Calculated properties

Formula; Functional; Result
Rh on Rh(100), at 670 K and 1.2 ML/s; DFT-PBE; "intralayer diffusion barrier 0.912 eV; energy barrier for descending a step 1.21 eV"
Cu on Rh(100), at 330 K and 0.05 ML/s; VASP (PBE); "intralayer diffusion barrier 0.561 eV; energy barrier for descending a step 0.402 eV; base-10 logarithm of the areal density of islands in cm⁻² 12.75; uncoated seed fraction at a nominal thickness of 1 ML 7.76 %; proportion of atoms entering the seed by place exchange 0.0 %"
palladium homoepitaxy on the (100) surface at a growth temperature of 400 K and a growth rate of 0.2 ML/s; VASP (PBE); "intralayer diffusion barrier 0.737 eV; energy barrier for descending a step 0.901 eV; base-10 logarithm of the areal density of islands in cm⁻² 12.82; uncoated seed fraction at a nominal thickness of 1 ML 30.4 %; proportion of atoms entering the seed by place exchange 0.0 %"
Au deposited at 330 K and 0.1 ML/s on Pd(100) under −2% strain; VASP (PBE); "intralayer diffusion barrier 0.552 eV; energy barrier for descending a step 0.488 eV; base-10 logarithm of the areal density of islands in cm⁻² 12.54; uncoated seed fraction at a nominal thickness of 1 ML 3.39 %; proportion of atoms entering the seed by place exchange 0.0 %"